According to HSE06-D3(BJ)//r²SCAN+rVV10, the reaction GaH(g) + H* → GaH2* (insertion in a surface bond) at a surface N atom on InN (000-1) face covered with adsorbed hydrogen (3/4 ML H, 1.30 nm² supercell) (remark: not checked against measurements) has an E_a from the adsorbed state of 1.43 eV, a transition-state energy relative to the separated reactants of -0.29 eV and a reverse activation energy of 1.23 eV.